## TaH3Cp2 adsorbed on N-terminated ε-TaN(10-11)
r²SCAN+rVV10//rev-vdW-DF2 results
remark: the same calculation in rev-vdW-DF2 missed its lab check; an adsorbate's ring lies on the surface, and has nearly left its metal
E_ads (negative if bound): -3.88 eV
formation energy referenced to solid Ta and gas-phase CH₄ and H₂: 8.26 eV

## Mg/Nb co-substituted Pca2₁ HfO₂ (Mg on 3.12% of cation sites, Nb on 6.25% of cation sites), zero external stress, random alloy modelled by one Hf₂₉Nb₂MgO₆₄ SQS
r²SCAN+rVV10 results
mean Z* of Nb: 6.15 e
mean Z* of Hf: 5.22 e
mean Z* of Mg: 2.40 e
mean Z* of O: -2.60 e

## adsorbed Al(C₂H₅)₂ on the Al/Cu-terminated (001) facet of the η2 phase of CuAl (lattice parameters a > c > b)
rev-vdW-DF2 results
remark: this method missed its lab check
formation energy referenced to solid Al and gas-phase CH₄ and H₂: 1.87 eV

## tetragonal strontium titanate, molybdenum on the titanium site, charge +1, spin 1/2, about C1 symmetry, nucleus: Ti with 6 O at 1.89 to 2.02 Å, 3.92 Å from the atom with the most spin
DD-PBE0 on HSE06 geometries results
remark: not checked against measurements; some of the distortion may be the host's own
⁴⁷Ti quadrupolar coupling constant: 3.11 MHz

## orthorhombic (oIII, Pca2_1) Hf₀.₅Zr₀.₅O₂ with 1.56% of its oxygen sites left vacant without charge compensation, (001) film, ε_xx = ε_yy = 0%, single SQS cell (Hf₁₆Zr₁₆O₆₃)
r²SCAN+rVV10 results
mean atomic charge of Zr from Bader analysis: 2.62 e

## Si–N bond cleavage in the silicon nitride cluster model Si(NH₂)(OH)₂-NH₂ by HF with H₃PO₄ in aqueous solution, 3 additional explicit water molecules, 1 M preassociated etchant, associative pathway
PBE0-D3(BJ)/SMD//B3LYP-D4 results
remark: this method missed its lab check
complexation free energy at 25 °C (reactant complex minus separated reactants): -19.1 kJ/mol
G_rel of the 1st TS (forming Si–O bond, 25 °C, zero at separated reactants): -3.1 kJ/mol
Gibbs free energy of the first intermediate (adduct) relative to the separated reactants at 25 °C: -80.2 kJ/mol
free energy of the second transition state (Si-F bond formation with 2 hydrogen transfers) with respect to the isolated reactants at 25 °C: -30.9 kJ/mol
ΔG of the second intermediate vs. separated reactants (adduct, 25 °C): -98.6 kJ/mol
free energy of the third transition state (Si-O bond breaking) with respect to the isolated reactants at 25 °C: -41.4 kJ/mol

## gas-phase ligand exchange Rh(acac)(cod) + AlH(CH3)2 → RhH(cod) + Al(acac)(CH3)2, acac: acetylacetonate, cod: 1,5-cyclooctadiene
PW6B95-D3(BJ)//ωB97X-D3(BJ) results
remark: not checked against measurements
H(products) − H(reactants) at 298 K: -82.7 kJ/mol

## α-cristobalite SiO2(101) with 4.9 single silanols per nm², band of the Hf-Cl stretch of Cl bonded to Hf (mixed with the bend of OH bonded to C and Hf; one mode per cell) at the reacting site after the step O-HfCl3* + glycol → O-HfCl2(OCH2CH2OH)* + HCl (earlier: HfCl4 binds at O-H and loses Cl as HCl), 1.6 nm² cell
rev-vdW-DF2 results
remark: the product may have lower forms
average interatomic distance in the bonds that stretch: 2.364 Å

## bare β-Ga2O3(010), Cl atom (bonded to Hf; Cl-Hf 2.31 Å) of intact adsorbed HfCl4, coverage 0.73 per nm²
PBEsol ΔSCF on r²SCAN+rVV10 geometries results
remark: not checked against measurements; the surface is metastable, as it has a lower form; at best metastable, as a reacted form is lower; a bond of the surface opens
Cl 2p3/2 BE shift (reference: Cl attached to Hf in HfCl₄ vapor): -1.57 eV

## amorphous oxide of In and Ga in the atomic ratio 1:5, O atom (bonded to 3 Ga; 2.74 Å from the defect) at interstitial H (charge -1; as a hydroxyl; nearest metals Ga at 2.5 Å, In at 2.7 Å, Ga at 2.7 Å, Ga at 2.9 Å and Ga at 2.9 Å)
HSE06 on r²SCAN geometries results
remark: such values missed their lab check; a learned potential made the glass; metals trap two of the electrons, and in HSE06 such forms are almost never as stable as charge +1
nuclear quadrupole coupling constant C_Q of ¹⁷O: 5.82 MHz

## IrSi (Pnma), Cu on Si's site, rich limits set by the pure elements or spontaneous vacancies, ignoring other compounds
RPBE on r²SCAN geometries results
remark: not checked against measurements
solution energy of Cu under Ir-rich conditions, relative to bulk Cu: 1.16 eV
solution energy of Cu under Si-rich conditions, relative to bulk Cu: 2.49 eV

## In-Ga-Zn oxide (amorphous, 1:1:2 metal atomic ratio), O atom (bonded to 1 Ga and 3 Zn; to 3 Zn without the defect; 3.56 Å from the defect) at interstitial H (charge +1; as a hydroxyl; nearest metals Ga at 2.5 Å, In at 2.7 Å, Zn at 2.7 Å, Zn at 2.7 Å and Zn at 2.9 Å)
HSE06 on r²SCAN geometries results
remark: such values missed their lab check; a learned potential made the glass
nuclear quadrupole coupling constant C_Q of ¹⁷O: -1.61 MHz